## RuCa₂LiO₆ (I4/m, No. 87)
WC results
calculated energy band gap: 0.00 eV

## Ga₆AuSr (P4/mmm, No. 123)
rSCAN results
calculated energy band gap: 0.00 eV

## Sn₃GaIn₂Ag₂ (C222, No. 21)
PBEsol+D3(BJ) results
calculated energy band gap: 0.00 eV

## corundum-type Ta₂Mg₄O₉ (P-3c1, No. 165), P-3c1 ordering, 67% unlike pairs
DFT (LDA) results
calculated energy band gap: 3.85 eV